First-principles data

orthorhombic LaMgInTe3 (lanthanum magnesium indium telluride) (Cmcm) by r2SCAN+rVV10 → Mg–Te nearest-neighbor distance 2.76 Å, La–Te nearest-neighbor distance 3.22 Å, In–Te nearest-neighbor distance 3.52 Å
orthorhombic Mg2Ni2Ge (magnesium nickel germanide) (Immm) by r2SCAN → average QTAIM charge of Mg 1.58 e, average QTAIM charge of Ni -1.21 e, average QTAIM charge of Ge -0.73 e
rhombohedral ScB9N (R-3m) by r2SCAN → wavelength of the dip in reflectivity 620 nm, reflectance at the dip minimum 18 %
triclinic C7H5ClN2O2 (P-1) by r2SCAN+rVV10 → H–N nearest-neighbor distance 1.02 Å, C–H nearest-neighbor distance 1.09 Å, C–N nearest-neighbor distance 1.16 Å, C–O nearest-neighbor distance 1.23 Å, C–C nearest-neighbor distance 1.39 Å, C–Cl nearest-neighbor distance 1.70 Å
monoclinic SmPuN2Br (P21/m) by r2SCAN shifted to the HSE06 gap → refractive index in the long-wavelength limit 2.57, ε_inf 6.60, real refractive index (589 nm) 2.55, birefringence Δn at long wavelengths 0.590, optical anisotropy Δn (589 nm) 0.521, direct absorption onset at α = 1 μm⁻¹ 1.81 eV
trigonal HfRh3Ga2 intermetallic (P-3m1) by r2SCAN → R(450 nm) 40 %, R(550 nm) 43 %, R(633 nm) 45 %, R(650 nm) 45 %
tetragonal TiAu4Zn5 intermetallic (P4/mmm) by r2SCAN → 3d-projected electron count per Ti site in the occupied bands 3.2, centre of gravity of the occupied Ti 3d states with respect to the Fermi energy -1.56 eV, 5d-projected electron count per Au site in the occupied bands 9.8, centre of gravity of the occupied Au 5d states with respect to the Fermi energy -5.14 eV, 3d-projected electron count per Zn site in the occupied bands 10, centre of gravity of the occupied Zn 3d states with respect to the Fermi energy -7.78 eV
CuNbS2 (P63/mmc) by r2SCAN → 3d-projected electron count per Cu site in the occupied bands 9.7, occupied Cu 3d band center relative to the valence band maximum -2.71 eV, 4d-projected electron count per Nb site in the occupied bands 4.2, occupied Nb 4d band center relative to the valence band maximum -3.17 eV, 3p-projected electron count per S site in the occupied bands 4.5, occupied S 3p band center relative to the valence band maximum -4.49 eV
CH5O3P (P21/c) by r2SCAN+rVV10 → formation energy from the elements -1.09 eV per atom
monoclinic Cs2GeOSeS (C2/m) by r2SCAN+rVV10 shifted to the HSE06 gap → refractive index in the long-wavelength limit 1.88, ε_inf 3.55, real refractive index (589 nm) 1.94, birefringence Δn at long wavelengths 0.219, optical anisotropy Δn (589 nm) 0.258, V-number 22
Sc2Ti4Sn3N3 (C2/c), 119Sn Mössbauer spectrum by r2SCAN → mean IS (vs. CaSnO3 or SnO2) 2.04 mm/s
BiOF (P21/c) by r2SCAN → m*_DOS (electrons) 1.1 m_e, Nc at 300 K 3.1e+19 cm⁻³, CB1–CB2 separation 0.26 eV, mh 2.4 m_e, valence band DOS mass 6.1 m_e, effective density of states at the valence band edge at 300 K 3.8e+20 cm⁻³